silicon vacancy (V_Si) in the vicinity of the Si(001)-HfO<sub>2</sub> interface, 3.0 Å into the Si from interface 2, the lower (001) face of Si against HfO2, at a site bonded to 4 Si by hybrid DFT (HSE06) (remark: one site in one model; a nearby site is lower; a lower state of another sort isn't counted; not converged with the cell's size; a broken-symmetry spin state; this method missed its lab check; includes rebonding) => vertical level above valence band of Si (charge +1 to 0) 0.81 eV, relaxation energy after the vertical transition (charge +1 to 0) 0.54 eV, vertical level above valence band of Si (charge 0 to +1) -0.09 eV, relaxation energy after the vertical transition (charge 0 to +1) 0.36 eV, mass-weighted displacement ΔQ between the charge states (+1/0) 8.2 amu^½ Å
silicon vacancy (V_Si) in the vicinity of the Si(001)-HfSiO<sub>4</sub> interface, 8.6 Å into the Si from interface 1, the upper (001) face of Si against HfSiO4, at a site bonded to 4 Si by hybrid DFT (HSE06) (remark: one site in one model; one charge is only metastable; a nearby site is lower; a lower state of another sort isn't counted; this method missed its lab check) => vertical level above valence band of Si (charge +2 to +1) -0.09 eV, relaxation energy after the vertical transition (charge +2 to +1) 0.13 eV, vertical level above valence band of Si (charge +1 to +2) -0.36 eV, relaxation energy after the vertical transition (charge +1 to +2) 0.13 eV, mass-weighted displacement ΔQ between the charge states (+2/+1) 2.2 amu^½ Å
a Si vacancy near the interface of Si2N2O on Si(001), 3.5 Å into the Si from interface 1, at a site bonded to 4 Si by hybrid DFT (HSE06) (remark: one site in one model; a nearby site is lower; a lower state of another sort isn't counted; a broken-symmetry spin state; this method missed its lab check) => vertical level above valence band of Si (charge -1 to -2) 1.36 eV, relaxation energy after the vertical transition (charge -1 to -2) 0.26 eV, vertical level above valence band of Si (charge -2 to -1) 0.93 eV, relaxation energy after the vertical transition (charge -2 to -1) 0.17 eV, mass-weighted displacement ΔQ between the charge states (-1/-2) 2.2 amu^½ Å